Calculated properties

1. the reaction Ta(NH3)F5* → Ta(NH2)F5* + H* on N-terminated ε-TaN(10-11): harmonic transition-state theory on r2SCAN+rVV10//rev-vdW-DF2 (remark: the same calculation in rev-vdW-DF2 missed its lab check on barriers; the barrier may be far too high, as the path may not begin at the reactant's lowest pose) log10 of the forward rate constant in s⁻¹ (200 °C) -3.5, log10 of the forward rate constant in s⁻¹ (300 °C) -0.6, log10 of the forward rate constant in s⁻¹ (400 °C) 1.5
2. ScNiAl2 (Cmcm), r2SCAN-optimized geometry with lattice parameters a < c < b: LAK product ρλ of resistivity and mean free path (constant mean free path, along a) 11.7 ×10⁻¹⁶ Ω m², product ρλ of resistivity and mean free path (constant mean free path, along b) 16.3 ×10⁻¹⁶ Ω m², product ρλ of resistivity and mean free path (constant mean free path, along c) 24.1 ×10⁻¹⁶ Ω m², product ρλ of resistivity and mean free path (constant mean free path, from the conductivity's mean over directions) 15.9 ×10⁻¹⁶ Ω m²
3. hexagonal AlPdY (P-62m), cell and coordinates from the r²SCAN meta-GGA: PBEsol + Boltzmann transport with a constant mean free path (remark: not checked against measurements) transverse orbital magnetoresistance Δρ/ρ (averaged over three axes, with field times mean free path at 100 T nm) 2.5 %, transverse orbital magnetoresistance Δρ/ρ (averaged over three axes, with field times mean free path at 1000 T nm) 58 %, longitudinal orbital magnetoresistance Δρ/ρ (averaged over three axes, with field times mean free path at 100 T nm) 1.3 %, longitudinal orbital magnetoresistance Δρ/ρ (averaged over three axes, with field times mean free path at 1000 T nm) 26 %
4. isolated ZnO(100) slab of 5 cation planes built from the B1 (Fm-3m) phase, adsorbate-free: r2SCAN+rVV10 (remark: not checked against measurements) mean cation Bader charge in cation layer 1 (counted from the surface, mean of both faces) 1.30 e, mean cation Bader charge in cation layer 2 (counted from the surface, mean of both faces) 1.31 e, mean cation Bader charge in cation layer 3 (counted from the surface, mean of both faces) 1.32 e
5. H_i in a-In-Ga-Zn-O (In:Ga:Zn = 2:2:1), 168-atom supercell, sample 7: DD-PBE0 (remark: a learned potential made the glass; not checked against measurements) transition level below conduction band (+1/-1, between each charge's most stable site, counting only the hydride at -1) -0.47 eV, transition level below conduction band (+1/-1, between each charge's most stable site) -0.11 eV
6. an isolated pair of neutral Ne and Ba atoms, lowest electronic state found: scalar-relativistic r2SCAN highest occupied orbital energy (3.25 Å apart) -3.16 eV, highest occupied orbital energy (3.5 Å apart) -3.19 eV
7. [Ni(OH)2(H2O)4]⁺ cation in water, octahedral, S = 1/2: ωB97M-V/SMD//B3LYP-D4 with no outer waters lowest Wiberg bond order from Ni to hydroxide 0.55, highest Wiberg bond order from Ni to hydroxide 0.56, lowest Wiberg bond order from Ni to water 0.16, highest Wiberg bond order from Ni to water 0.20
8. H interstitial in amorphous In-Ga-O (In:Ga = 3:1), +1 charge, hydroxyl H on an O linked to In at 2.18, 2.20, 2.24 Å, next O at 1.49 Å from H: r2SCAN (remark: a learned potential made the glass; this method's wavenumbers just missed their lab check) harmonic O-H stretch wavenumber 2579 cm-1, O-H bond length 1.022 Å, Bader charge of H 0.62 e
9. bare TiO2 rutile (110) surface, surface Ti atom (bonded to 5 O, and to Cl of the adsorbate; 1.4 Å below the adsorbate-free surface's top heavy atom; one of 2 alike) beside the adsorbed product of the step MoO2Cl2 → MoO2Cl* + Cl*, surface concentration Γ = 0.87 nm⁻²: r2SCAN on r2SCAN+rVV10 geometries (remark: the product may have lower forms; less sure, as electrons probably drifted into a level that the hole pulls down) Bader charge of Ti (with the core hole, counting its charge) 2.08 e
10. isolated slab with 10 metal-atom layers built from bulk P21/c ZrO2 in the (011) orientation, adsorbate-free: r2SCAN+rVV10 (remark: this method missed its lab check) change from the bulk in the spacing between cation layers 1 and 2 (counted from the surface, mean of both faces) -17.1 %, change from the bulk in the spacing between cation layers 2 and 3 (counted from the surface, mean of both faces) 5.9 %, change from the bulk in the spacing between cation layers 3 and 4 (counted from the surface, mean of both faces) -2.9 %, change from the bulk in the spacing between cation layers 4 and 5 (counted from the surface, mean of both faces) 1.0 %, change from the bulk in the spacing between cation layers 5 and 6 (counted from the surface, mean of both faces) -1.2 %
11. HCl-mediated Sn–O bond scission in the SnO2 model cluster Sn(OH)3-OSn(OH)3 in water, pathway with the new ligand coordinating to the metal first, 3 additional explicit waters, preformed etchant complex at 1 mol/L: ωB97M-V/C-PCM//B3LYP-D4 (remark: this method missed its lab check; includes the metal's uptake of water; the metal may hold too few waters; forms with a further bridge, which can be much lower, were left out) Gibbs energy of the reactant complex relative to the separated reactants (25 °C) -110.1 kJ/mol, Gibbs energy of the first transition state relative to the separated reactants (Sn-Cl forms and H transfer, 25 °C) -85.5 kJ/mol, Gibbs energy of the intermediate relative to the separated reactants (with the bond whole and a new group other than water on the metal, 25 °C) -147.2 kJ/mol, Gibbs energy of the second transition state relative to the separated reactants (Sn-O breaks, 25 °C) -104.5 kJ/mol, Gibbs energy of the product complex relative to the separated reactants (25 °C) -112.2 kJ/mol
12. the gas-phase dissociative ionization e⁻ + IrH(PF3)2 → IrH(PF3) + PF3⁺ + 2 e⁻: ωB97M-V//ωB97X-D3(BJ) (remark: not checked against measurements) thermochemical threshold energy at 0 K 13.35 eV
13. Cl⁺ loss from the rearranged gas-phase MnOCl2⁺ ion to give MnOCl: ωB97M-V//ωB97X-D3(BJ) (remark: not checked against measurements; spin-contaminated) dissociation energy at 0 K 5.45 eV
14. an adatom of F on the S face on free-standing monolayer MoSSe (Janus 2H): HSE06 (remark: not checked against measurements) binding energy of the free neutral atom to the sheet (positive if bound) 1.10 eV
15. dimer opening by HF2⁻ in water at the Si-Si bond of SiF-Si (silicon cluster model: Si9 cage from Si(100), H-terminated), associative attack at 1 molar etchant, with 3 more water molecules included explicitly: LC-ωPBE-D3(BJ)/SMD//B3LYP-D4 (remark: this method missed its lab check; the change with temperature is unreliable) log10 of the Eyring rate per bond in s⁻¹ (80 °C, 1 mol/L of etchant) -0.1
16. gas-phase reaction between Ga(C2H5)3 and atomic H yielding Ga(CH3CH)(C2H5)2 and H2 by abstraction: ωB97X-D3(BJ) Hirshfeld charge on the Ga in the first product 0.46 e, H-H distance (new bond in the second product) 0.76 Å, H-H Mayer bond order (new bond in the second product) 1.00